Computed values

We ran rev-vdW-DF2//r2SCAN+rVV10 on β-Si3N4(10-10) with 13.6 × 10¹⁴ Cl atoms/cm² adsorbed on the previously clean surface (cell area 1.32 nm²) (remark: a rebuilt layer, which a real surface needn't reach) and found that its ΔV_vac relative to the unmodified surface, referenced to the bulk-like potential in the slab interior is 0.11 eV. When the reaction Ir(acac)(CO)2* → Ir(CO)2* + acac* on Si-terminated IrSi(011) (axes b < a < c) (acac: acetylacetonate) is calculated with optB88-vdW//rev-vdW-DF2 (remark: this method puts whole depositions too far uphill), the reaction energy relative to isolated adsorbed species, without coadsorbate interactions is -1.20 eV. We ran RPBE//r2SCAN+rVV10 on the etch step F2(g) → F (on a further H) + F (on the site's own Si), with the surface's Si-Si (the named bond) and Si-H parted, which frees HF (the first reaction of F2 near the Si-Si back bond of (*Si)(*SiH)2SiF) on Si(110) surface with each topmost Si atom bonded to one H atom (in-plane cell area of 1.25 nm²) (remark: not checked against measurements) and found that its energy of the product state with respect to the non-interacting reactants is -5.55 eV. When the etch step *AlCl + *Cl → AlCl2(g) (the Al is an adatom, and takes Cl from the terrace) on Cl-covered Al(111) (5.4 Cl atoms per nm² on the terrace) (cell area 1.10 nm²) is calculated with r2SCAN+rVV10 (remark: another form of the site takes a further ligand with no barrier; the open-shell product is less sure), the ZPE correction to ΔE_r to the separated products is -0.02 eV. We ran r2SCAN + T-matrix and Boltzmann transport on Cl_As in zinc-blende aluminium arsenide (1E20 defects/cc, defect charge +2, free-carrier scattering off) (remark: this method missed its lab check on dopants that give free carriers; rough, as an atom is too loosely held to be harmonic) and found that its κ_L (300 K, defect mass perturbation only) is 68.5 W/m-K. When Si_i in zinc-blende SiGe (an ordered alloy, charge -1, spin 1/2, about C1 symmetry, nucleus: Si with 4 Si at 2.35 to 2.46 Å and 1 Ge at 2.53 Å, part of the defect, 2.53 Å from the atom with the most spin) is calculated with DFT-HSE06 (remark: the state is in doubt; probably depends on the cell's size; the isotropic part lacks core polarization), the Fermi-contact hyperfine coupling a for silicon-29 is 27.2 MHz and the anisotropic ²⁹Si hyperfine constant b (A∥ = a + 2b) is 0.73 MHz. We ran ωB97M-V//ωB97X-D3(BJ) on removal of one neutral CF3 fragment from the free Al(CF3)3⁻ ion to leave Al(CF3)2⁻ (remark: not checked against measurements) and found that its ΔE_diss(0 K) is 2.84 eV. We ran PBEsol ΔSCF on r2SCAN+rVV10 geometries on a C atom (bonded to H, 2 C and Mg; one of 3 alike) of intact adsorbed MgCp2 on clean CoSi2(111) surface with Si–Co–Si trilayer termination (adsorbed at a surface density of 0.91 × 10¹⁴ per cm²) (remark: not checked against measurements; partly dissociated, with a bond stretched by over 18%) and found that its core-level C 1s binding-energy shift (relative to C bonded to H, 2 C and Mg in gaseous MgCp2, after adding the adsorbate-free surface's work function) is -0.25 eV.